Co_i in amorphous TiSi2O6, in charge state +2, mean value across supercells
functional: PBEsol on r2SCAN geometries
remark: not checked against measurements; a learned potential made the glass
barrier to migrate 10 Å from its lowest site: 1.38 eV

Co_i in amorphous LaAlO3, in charge state 0, mean value across supercells
functional: HSE06 on r2SCAN geometries
remark: not checked against measurements; a learned potential made the glass
barrier to migrate 10 Å from its lowest site: 1.60 eV